Computed values

gas-phase reaction SnEt4 + HF → SnEt3F + C2H6 by r²SCAN-D4//PBE0-D3(BJ) (remark: not checked against measurements) → reaction enthalpy at 298 K -115.4 kJ/mol
gas-phase silyl group transfer between CuCl and SiH4 producing Cu(SiH3) and HCl by PW6B95-D3(BJ)//ωB97X-D3(BJ) (remark: not checked against measurements) → enthalpy of reaction at 298 K 57.4 kJ/mol